DFT results

We ran SOGGA on Sc2IrPt3 (R-3m, #166) and found that its theoretical electronic band gap is 0.0 eV.
We ran r²SCAN+SOC on Pb incorporated on the Ga sublattice (Pb_Ga) (next to 3 N) in Ga4N3As (Cm, #8) (1 out of 16) (remark: doubtful: it includes the strain energy of another functional's geometry) and found that its substitution energy E_sub is 3.5 eV.
We ran HSE12s on Ca5Ge3 (I4/mcm) (remark: doubtful: the average over energy may be far from the value at the Fermi level itself, and can even change the other way) and found that its average DOS within approximately ±0.4 eV of the Fermi level is 0.415 states/eV per atom.
We ran DFT-HSE06 on Ca4O3F2(001) surface (C2/m, #12) (14.3-Å-thick slab) and found that its electron affinity (EA) is 0.9 eV.